Simulation summary

Task: estimate the r2SCAN result for CaRh4Si2 (P42/mnm).
Answer: interband ε2 at 3 eV 13 and interband ε2 at 5 eV 5.0